Calculated properties

| formula | symmetry | functional | remark | formation energy per atom [eV per atom] |
|---|---|---|---|---|
| BiTaTe4 | C2/m | MS0 | doubtful: it includes the strain energy of another functional's geometry | -0.14 |
| Cs2SrBe2F8 | R-3m | SevenNet-0+D3(BJ) (machine-learned potential) | - | -3.32 |
| Ta2AlLaO8 | P2, monoclinic | r2SCAN | doubtful: it includes the strain energy of another functional's geometry | -3.26 |
| Zn4Cd4Se7Te | Pmm2, orthorhombic | HSE06 | - | -0.76 |
| WCu4 | I4/m | PET-OMat-S (machine-learned potential) | - | 0.39 |
| W3S2Te4 | P3m1, trigonal | HSE06 | doubtful: it includes the strain energy of another functional's geometry | -0.28 |
| Al2V5C3 | R-3m, rhombohedral | r2SCAN | - | -0.64 |
| Ru2V2Ti2ZrHf | P-4m2, tetragonal | optB88-vdW | doubtful: it includes the strain energy of another functional's geometry | -0.27 |
| HfCdCu2Se4 | Aem2, orthorhombic | SG4 | doubtful: it includes the strain energy of another functional's geometry | -0.45 |
| Mn3NbHfGe4 | Fmm2, orthorhombic | r2SCAN | doubtful: it includes the strain energy of another functional's geometry | -0.25 |
| ZnCd2Te3 | Immm, orthorhombic | LDA | doubtful: it includes the strain energy of another functional's geometry | -0.15 |
| Mo2V2SeTe7 | P3m1, trigonal | LDA | doubtful: it includes the strain energy of another functional's geometry | -0.33 |
| V2ZrC | Cmcm, orthorhombic | PET-OMat-S (machine-learned potential) | - | -0.33 |
| Hg4Sn4Te3Se5 | Cmm2, orthorhombic | PET-OMat-S (machine-learned potential) | doubtful: it includes the strain energy of another functional's geometry | -0.15 |
| LuSbO4 | P2/c, monoclinic | r2SCAN | - | -2.64 |
| AlHf2NbO8 | I-4m2 | r2SCAN | - | -3.35 |